We ran hybrid DFT (HSE06) on triclinic C4H24Cl2N8NiO8S4 [P-1] (remark: doubtful) and found that its CBM effective mass is 6.50 m_0.
When zinc aluminate spinel ((111) in-plane biaxial strain of +1.2%) is calculated with DFT (PBEsol), the CBM effective mass is 0.33 m_0.
We ran DFT (PBEsol) on NaLa2TlTe4 [P2/m] (remark: doubtful) and found that its CBM effective mass is 0.56 m_0.
When rhombohedral Y2S2Se [R-3m] is calculated with rMS-RPBEl, the CBM effective mass is 0.79 m_0.
When trigonal TiP2O6F2 [P-3] is calculated with rev-vdW-DF2 (remark: doubtful), the CBM effective mass is 2.32 m_0.
When tetragonal carbon disulphide (CS2) [P42/mnm] ((001) in-plane biaxial strain of +0.75%) is calculated with vdW-DF (remark: doubtful), the CBM effective mass is 1.71 m_0.
We ran hybrid DFT (HSE06) on rhombohedral GeTeF6 [R-3] (at p = 5 GPa) and found that its CBM effective mass is 0.83 m_0.
We ran LAK on monoclinic C5FeO5 [C2/c] (at p = 1.5 GPa) and found that its CBM effective mass is 3.24 m_0.